Formula  Symmetry  Case  Functional  Result
Sr2Pt2Al  C2/c  (20-1) face  learned potential, on a structure that it relaxed and DFT didn't  hydrogen adsorption energy predicted by a machine-learning interatomic potential on a structure optimised by the potential rather than by DFT -0.93 eV
LaIr2Zn2  P4/mmm  (111) surface  learned potential, on a structure that it relaxed and DFT didn't  hydrogen adsorption energy predicted by a machine-learning interatomic potential on a structure optimised by the potential rather than by DFT -0.81 eV
ErNiSi3  Cmmm  (010) surface  learned potential, on a structure that it relaxed and DFT didn't  hydrogen adsorption energy predicted by a machine-learning interatomic potential on a structure optimised by the potential rather than by DFT -0.52 eV; MLIP adsorption energy of CO at the MLIP-relaxed geometry, without DFT relaxation -0.73 eV; E_ads(H) − E_ads(CO) (ML potential energies and geometry, not DFT-relaxed) 0.21 eV
Li4Pd3Ga  Immm  (001) face, slab: large  learned potential, on a structure that it relaxed and DFT didn't  hydrogen adsorption energy predicted by a machine-learning interatomic potential on a structure optimised by the potential rather than by DFT -0.48 eV; sulfur adsorption energy predicted by a machine-learning interatomic potential on a structure optimised by the potential rather than by DFT -3.01 eV; E_ads(H) − E_ads(S) from an MLIP (MLIP-relaxed structure, no DFT relaxation) 2.53 eV
YCo6P4  P-6m2  (20-21) face, slab: large  learned potential, on a structure that it relaxed and DFT didn't  hydrogen adsorption energy predicted by a machine-learning interatomic potential on a structure optimised by the potential rather than by DFT -1.00 eV; oxygen adsorption energy predicted by a machine-learning interatomic potential on a structure optimised by the potential rather than by DFT -0.98 eV; E_ads(H) − E_ads(O) from an MLIP (MLIP-relaxed structure, no DFT relaxation) -0.02 eV
GdPt2Sn  P6_3/mmc  (11-20) face, slab: large  learned potential, on a structure that it relaxed and DFT didn't  hydrogen adsorption energy predicted by a machine-learning interatomic potential on a structure optimised by the potential rather than by DFT -0.68 eV; nitrogen adsorption energy predicted by a machine-learning interatomic potential on a structure optimised by the potential rather than by DFT 0.27 eV; E_ads(H) − E_ads(N) from an MLIP (MLIP-relaxed structure, no DFT relaxation) -0.95 eV
Ba3Co10O17  R-3m  (0001) face, slab: large  learned potential, on a structure that it relaxed and DFT didn't  hydrogen adsorption energy predicted by a machine-learning interatomic potential on a structure optimised by the potential rather than by DFT -1.49 eV; MLIP adsorption energy of CH3 at the MLIP-relaxed geometry, without DFT relaxation -0.29 eV; E_ads(H) − E_ads(CH3) (ML potential energies and geometry, not DFT-relaxed) -1.19 eV
LaSnO  P4/nmm  (001) face, slab: large  learned potential, on a structure that it relaxed and DFT didn't  hydrogen adsorption energy predicted by a machine-learning interatomic potential on a structure optimised by the potential rather than by DFT -0.85 eV